According to RPBE on rescaled rev-vdW-DF2 geometries, subsurface interstitial Cl under the Ni-terminated δ-Ni2Si(100) surface (axes b < a < c, 1.9 Cl atoms/nm², most stable site 2.15 to 4.3 Å deep) (remark: the same calculation in rev-vdW-DF2 missed its lab check on pure metals; a whole plane shifted sideways, so it may depend on the slab's size; metastable, as a structure with a displaced host atom lies over 1 eV lower) has an energy relative to the adsorbed state Cl* of 7.36 eV.